{"formula": "gas-phase EI fragmentation Rh(PH3) + e⁻ → [PH3]⁺ + Rh + 2e⁻", "xc": "r2SCAN-D4//ωB97X-D3(BJ)", "remark": "not checked against measurements; a ground state's spin is unsure; an atom's spin-orbit lowering may be too small", "thermochemical threshold E_th(0 K) [eV]": 11.57}
{"formula": "gas-phase dissociative ionization e⁻ + Se(OH)(OEt) → Se(OEt) + OH⁺ + 2 e⁻", "xc": "B2GP-PLYP-D3(BJ)//ωB97X-D3(BJ)", "remark": "not checked against measurements", "thermochemical threshold E_th(0 K) [eV]": 15.73}
{"formula": "gas-phase dissociative ionization e⁻ + Te(OMe) → Te⁺ + OCH3 + 2 e⁻", "xc": "B2GP-PLYP-D3(BJ)//ωB97X-D3(BJ)", "remark": "not checked against measurements", "thermochemical threshold E_th(0 K) [eV]": 11.02}
{"formula": "dissociative electron capture by MgH to give Mg + H⁻ in the gas phase", "xc": "r2SCAN-D4//ωB97X-D3(BJ)", "remark": "not checked against measurements", "thermochemical threshold E_th(0 K) [eV]": 0.85}
{"formula": "gas-phase ion-pair formation e⁻ + MoCl(OMe) → MoCl⁻ + OCH3⁺ (rearranged) + e⁻", "xc": "ωB97M-V//ωB97X-D3(BJ)", "remark": "not checked against measurements; a ground state's spin is unsure", "thermochemical threshold E_th(0 K) [eV]": 9.56}
{"formula": "gas-phase dissociative electron attachment e⁻ + SnH3Et → SnH3⁻ + C2H5", "xc": "B2GP-PLYP-D3(BJ)//ωB97X-D3(BJ)", "remark": "not checked against measurements", "thermochemical threshold E_th(0 K) [eV]": 0.90}
{"formula": "the gas-phase dissociative ionization e⁻ + HfMeCl → HfCl⁺ + CH3 + 2 e⁻", "xc": "B2GP-PLYP-D3(BJ)//ωB97X-D3(BJ)", "remark": "not checked against measurements", "thermochemical threshold E_th(0 K) [eV]": 10.03}
{"formula": "the gas-phase dissociative ionization e⁻ + SnMe3Et → SnMe3⁺ + C2H5 + 2 e⁻", "xc": "B2GP-PLYP-D3(BJ)//ωB97X-D3(BJ)", "remark": "not checked against measurements", "thermochemical threshold E_th(0 K) [eV]": 9.05}
{"formula": "the gas-phase dissociative electron attachment e⁻ + NbFCl4 → NbFCl3 + Cl⁻", "xc": "ωB97M-V//ωB97X-D3(BJ)", "remark": "not checked against measurements", "thermochemical threshold E_th(0 K) [eV]": -0.66}
{"formula": "gas-phase dissociative ionization e⁻ + MoO2MeCl → MoO2Cl + CH3⁺ + 2 e⁻", "xc": "r2SCAN-D4//ωB97X-D3(BJ)", "remark": "not checked against measurements", "thermochemical threshold E_th(0 K) [eV]": 13.06}
{"formula": "reaction BF(OH2)(g) + e⁻ → B(OH2)(g) + F⁻(g)", "xc": "ωB97M-V//ωB97X-D3(BJ)", "remark": "not checked against measurements; the neutral has a lower form", "thermochemical threshold E_th(0 K) [eV]": 4.37}
{"formula": "the gas-phase dissociative electron attachment e⁻ + n-C3F7I → C2F5⁻ + CF2I", "case": "parent molecule: heptafluoro-1-iodopropane", "xc": "PBE0-D3(BJ)//ωB97X-D3(BJ)", "remark": "not checked against measurements", "thermochemical threshold E_th(0 K) [eV]": 1.79}
{"formula": "dissociative electron attachment to gas-phase SeH(CF3) yielding Se(CF3)⁻ + H", "xc": "r2SCAN-D4//ωB97X-D3(BJ)", "remark": "not checked against measurements", "thermochemical threshold E_th(0 K) [eV]": 0.37}
{"formula": "gas-phase dissociative ionization e⁻ + OiPr → Me2CO⁺ + H + 2 e⁻", "case": "parent molecule: isopropoxyl radical", "xc": "B2GP-PLYP-D3(BJ)//ωB97X-D3(BJ)", "remark": "not checked against measurements", "thermochemical threshold E_th(0 K) [eV]": 10.00}
{"formula": "dissociative ionization of gaseous IrO(OH)2 by electron impact to give IrO(OH) + OH⁺ + 2 e⁻", "xc": "ωB97M-V//ωB97X-D3(BJ)", "remark": "not checked against measurements", "thermochemical threshold E_th(0 K) [eV]": 15.93}
{"formula": "gas-phase electron-impact dissociative ionization e + AlFI2 → AlFI⁺ + I + 2e", "xc": "CCSD(T)//ωB97X-D3(BJ)", "remark": "not checked against measurements", "thermochemical threshold E_th(0 K) [eV]": 11.12}